DFT results

r2SCAN meta-GGA gives Pd2Ag2Au7 (No. 71) an interband contribution to ε_2 at 0.5 eV of 95, an interband contribution to ε_2 at 0.75 eV of 40, an interband contribution to ε_2 at 1 eV of 19, an interband contribution to ε_2 at 1.25 eV of 16, an interband contribution to ε_2 at 1.5 eV of 18 and an interband contribution to ε_2 at 2 eV of 16. r2SCAN meta-GGA gives antiperovskite La3SnC an interband contribution to ε_2 at 0.5 eV of 6.1, an interband contribution to ε_2 at 0.75 eV of 19, an interband contribution to ε_2 at 1 eV of 33, an interband contribution to ε_2 at 1.25 eV of 15, an interband contribution to ε_2 at 1.5 eV of 12 and an interband contribution to ε_2 at 2 eV of 13. r2SCAN meta-GGA predicts that Mg2AgGa9 (No. 123) has an interband contribution to ε_2 at 3 eV of 8.4 and an interband contribution to ε_2 at 5 eV of 2.1. r2SCAN meta-GGA gives TiWRh6 (No. 187) an interband contribution to ε_2 at 0.5 eV of 62, an interband contribution to ε_2 at 0.75 eV of 41, an interband contribution to ε_2 at 1 eV of 35, an interband contribution to ε_2 at 1.25 eV of 31, an interband contribution to ε_2 at 1.5 eV of 35 and an interband contribution to ε_2 at 2 eV of 44. r2SCAN meta-GGA predicts that Mg3TiIr2 (Fd-3m) has an interband contribution to ε_2 at 3 eV of 20 and an interband contribution to ε_2 at 5 eV of 7.1. r2SCAN meta-GGA predicts that Heusler LiAg2In has an interband contribution to ε_2 at 0.5 eV of 17, an interband contribution to ε_2 at 0.75 eV of 26, an interband contribution to ε_2 at 1 eV of 13, an interband contribution to ε_2 at 1.25 eV of 5.2, an interband contribution to ε_2 at 1.5 eV of 2.8 and an interband contribution to ε_2 at 2 eV of 1.5. r2SCAN meta-GGA gives YNi4Pd (No. 216) an interband contribution to ε_2 at 0.5 eV of 73, an interband contribution to ε_2 at 0.75 eV of 52, an interband contribution to ε_2 at 1 eV of 54, an interband contribution to ε_2 at 1.25 eV of 41, an interband contribution to ε_2 at 1.5 eV of 34 and an interband contribution to ε_2 at 2 eV of 21. r2SCAN meta-GGA predicts that MgNi2Al2 (No. 127) has an interband contribution to ε_2 at 3 eV of 13 and an interband contribution to ε_2 at 5 eV of 9.1. r2SCAN meta-GGA predicts that LaTa2Ir2 (No. 139) has an interband contribution to ε_2 at 0.5 eV of 27, an interband contribution to ε_2 at 0.75 eV of 26, an interband contribution to ε_2 at 1 eV of 20, an interband contribution to ε_2 at 1.25 eV of 18, an interband contribution to ε_2 at 1.5 eV of 17 and an interband contribution to ε_2 at 2 eV of 21. r2SCAN meta-GGA gives Ta2NiAl3 (R-3m) an interband contribution to ε_2 at 0.5 eV of 53, an interband contribution to ε_2 at 0.75 eV of 28, an interband contribution to ε_2 at 1 eV of 32, an interband contribution to ε_2 at 1.25 eV of 30, an interband contribution to ε_2 at 1.5 eV of 27 and an interband contribution to ε_2 at 2 eV of 20. r²SCAN+rVV10 gives Ba3Au4Bi4 (No. 71) an interband contribution to ε_2 at 3 eV of 9.6 and an interband contribution to ε_2 at 5 eV of 7.0. r2SCAN meta-GGA gives Ti2MoGe2 (No. 127) an interband contribution to ε_2 at 0.5 eV of 74, an interband contribution to ε_2 at 0.75 eV of 44, an interband contribution to ε_2 at 1 eV of 44, an interband contribution to ε_2 at 1.25 eV of 31, an interband contribution to ε_2 at 1.5 eV of 23 and an interband contribution to ε_2 at 2 eV of 19.